Task: estimate the r2SCAN+SOC result for Be₄Si₂O₉H₂ in Cmc2₁.
Answer: valence-band spin splitting Δv 1 meV and CB spin splitting 0.00 meV

Task: estimate the r2SCAN+SOC result for RbTaF₆ (rubidium hexafluorotantalate) in R3̄.
Answer: valence-band spin splitting Δv 0.00 meV, valence-band spin-splitting strength αv 0.00 eV Å, ΔSO (conduction band) 0.48 eV, CB spin splitting 0.00 meV and spin-splitting coefficient α for conduction electrons 0.00 eV Å

Q: What does r2SCAN+SOC give for PbGe₂Br₆ in C2/m?
A: The valence-band spin splitting Δv is 0.00 meV, the valence-band spin-splitting strength αv is 0.00 eV Å, the CB spin splitting is 0.00 meV and the spin-splitting coefficient α for conduction electrons is 0.00 eV Å.

Task: estimate the r2SCAN+SOC result for KNa2P3O9 in P-1.
Answer: valence-band spin splitting Δv 0.00 meV, valence-band spin-splitting strength αv 0.00 eV Å, CB spin splitting 0.00 meV and spin-splitting coefficient α for conduction electrons 0.00 eV Å

Task: estimate the r2SCAN+SOC result for the thallium copper titanium selenide TlCuTiSe₃ in P2₁/m.
Answer: valence-band spin splitting Δv 0.00 meV, valence-band spin-splitting strength αv 0.00 eV Å, CB spin splitting 0.00 meV and spin-splitting coefficient α for conduction electrons 0.00 eV Å

Task: estimate the r2SCAN+SOC result for the cesium potassium copper antimonide CsK₄CuSb₂ in R3̄m.
Answer: valence-band spin splitting Δv 0.00 meV, valence-band spin-splitting strength αv 0.00 eV Å, CB spin splitting 0.00 meV and spin-splitting coefficient α for conduction electrons 0.00 eV Å

Task: estimate the r2SCAN+SOC result for BaIrH5 in Pna21.
Answer: valence-band spin splitting Δv 10 meV, valence-band spin-splitting strength αv 0.05 eV Å and CB spin splitting 0.00 meV

Task: estimate the r2SCAN+SOC result for the Nb-V-Ir-Sn compound NbVIr₂Sn₂ in Pm.
Answer: valence-band spin splitting Δv 0.00 meV and CB spin splitting 0.00 meV

Task: estimate the r2SCAN+SOC result for the indium aluminum fluoride InAl₂F₉ in P321.
Answer: valence-band spin splitting Δv 21 meV, valence-band spin-splitting strength αv 0.15 eV Å and CB spin splitting 0.00 meV

Q: What does r2SCAN+SOC give for CdCl₂·2H₂O in C2/m?
A: The valence-band spin splitting Δv is 0.00 meV, the valence-band spin-splitting strength αv is 0.00 eV Å, the CB spin splitting is 0.00 meV and the spin-splitting coefficient α for conduction electrons is 0.00 eV Å.

Q: What does r2SCAN+SOC give for Ba2CrO5 in C2/m?
A: The valence-band spin splitting Δv is 0.00 meV, the valence-band spin-splitting strength αv is 0.00 eV Å, the CB spin splitting is 0.00 meV and the spin-splitting coefficient α for conduction electrons is 0.00 eV Å.

Task: estimate the r2SCAN+SOC result for the Hf-Pd-In-Bi compound Hf₂Pd₂InBi in I4̄2d.
Answer: valence-band spin splitting Δv 36 meV, valence-band spin-splitting strength αv 0.14 eV Å, CB spin splitting 12 meV and spin-splitting coefficient α for conduction electrons 0.29 eV Å